compound & space group & case & theory & remark & defect–dislocation binding energy at midgap E$_{F}$, q = +1 at the core and q = +2 in the bulk, positive for attraction [eV] \\
\hline
cubic Si & Fd-3m & tellurium on the silicon site at the undissociated screw dislocation, Burgers vector 1/2⟨110⟩, line along ⟨110⟩, core structure: glide set, reconstructed with a double period, one defect per 15.4 Å of line & dielectric-dependent r2SCAN hybrid on r2SCAN geometries & the same calculation in r2SCAN missed its lab check & 0.91 \\